FeSO₄·4H₂O in P2₁/c by r²SCAN+U+rVV10 shifted to the HSE06 gap => direct absorption edge (α = 1 μm⁻¹) 6.66 eV, calculated onset energy in excess of the band gap Eg 2.30 eV, direct absorption edge (α = 10 μm⁻¹) 7.71 eV, α at 589 nm (direct transitions only) 0.00 per μm, maximum theoretical PV efficiency for a 0.5-micrometer-thick absorber (direct absorption only) 0.0 %
Ti2RuPd in P4/mmm by r²SCAN => magnitude of CQ(Ru) 40.9 MHz, maximum ruthenium nuclear quadrupole resonance (NQR) frequency 12.3 MHz, Vzz(Pd) 1.00 ×10²¹ V/m², palladium electric field gradient (EFG) asymmetry parameter 0.00, magnitude of CQ(Pd) 16.0 MHz, maximum palladium nuclear quadrupole resonance (NQR) frequency 4.81 MHz
RuMo₅V₆ in Immm by r²SCAN (remark: metallic, and in good metals electrons carry most of the heat) => bulk-to-shear modulus ratio 2.56, compressional wave velocity 6.55 km s⁻¹, shear wave velocity 3.32 km s⁻¹, average speed of sound 3.72 km s⁻¹, ΘD 458 K, minimum lattice thermal conductivity κ_min 1.3 W m-1 K-1
TcAgCsBr₆ in P312 by r²SCAN+rVV10 => ab-plane hole mass 20 mₑ
GaMnIr₂ in P4/mmm by r²SCAN => average Bader charge of Ir -0.92 e, average Bader charge of Mn 0.98 e, average Bader charge of Ga 0.86 e
NiPdPt4 in P4/mmm by r²SCAN => worst-axis resistivity scaling figure of merit ρ0 × λ 7.35 ×10⁻¹⁶ Ω m², spin polarisation of the current 6 %
C₂₈H₁₆N₄O₂S₂ in P1̄ by r²SCAN+rVV10 shifted to the HSE06 gap => n(589 nm) at 28° from the b axis 1.54, principal refractive index at 589 nm (30° from a) 1.15, index of refraction at 589 nm for light polarized 27° from the c-axis 2.18
Co2Ni3Pt2 in C2/m by r²SCAN => average QTAIM atomic volume of Co 10.1 Å3, average QTAIM atomic volume of Ni 10.4 Å3, average QTAIM atomic volume of Pt 16.8 Å3
C6H4BO2Cl in C2/c by r²SCAN+rVV10 shifted to the HSE06 gap => direct absorption edge (α = 1 μm⁻¹) 4.73 eV, calculated onset energy in excess of the band gap Eg 0.22 eV, direct absorption edge (α = 10 μm⁻¹) 4.94 eV, α at 589 nm (direct transitions only) 0.00 per μm, maximum theoretical PV efficiency for a 0.5-micrometer-thick absorber (direct absorption only) 0.0 %
AlFeMoLi in F4̄3m by r²SCAN => minimum lithium–aluminum bond distance d_min 2.52 Å, minimum lithium–molybdenum bond distance d_min 2.52 Å, minimum molybdenum–iron bond distance d_min 2.52 Å
Ir₄MgY₂Ge₃ in P4̄m2 by r²SCAN => unscreened Drude plasma energy 3.97 eV, unscreened plasma energy (minimum over polarisation directions) 3.56 eV, energy of the lowest plasmon mode 18.71 eV, fraction of incident sunlight absorbed by an opaque specimen 46 %, visible light transmittance of a 10 nm film 26 %, hyperbolic bandwidth 0.00 eV
ZnCuIrMg in Pmmm by r²SCAN => reflectance trough wavelength 490 nm, reflectivity at the dip 48 %
Li2AgPb in F-43m by r²SCAN => optical absorption per unit volume of a small spherical particle in water between 400 and 700 nm 24 μm²/μm³, optical absorption per unit volume of a small spherical particle in water between 700 and 1350 nm 5.6 μm²/μm³
LaZrGe3 in P63/mmc by r²SCAN => unscreened Drude plasma energy 3.12 eV, energy of the lowest plasmon mode 15.35 eV, fraction of incident sunlight absorbed by an opaque specimen 48 %, visible light transmittance of a 10 nm film 21 %, hyperbolic bandwidth 0.00 eV, mean imaginary dielectric constant ε₂ due to interband transitions at wavelengths of 800 to 2500 nm 26
BaSr4Co2N4 in P4/ncc by r²SCAN => magnitude of CQ(Sr) 52.9 MHz, maximum strontium nuclear quadrupole resonance (NQR) frequency 8.62 MHz, Vzz(Co) -4.09 ×10²¹ V/m², cobalt electric field gradient (EFG) asymmetry parameter 0.71, magnitude of CQ(Co) 41.5 MHz, maximum cobalt nuclear quadrupole resonance (NQR) frequency 8.43 MHz
PaCuCsS₄ in P2₁/m by r²SCAN+rVV10 => minimum copper–sulfur bond distance d_min 2.24 Å, minimum protactinium–sulfur bond distance d_min 2.56 Å, minimum cesium–sulfur bond distance d_min 3.32 Å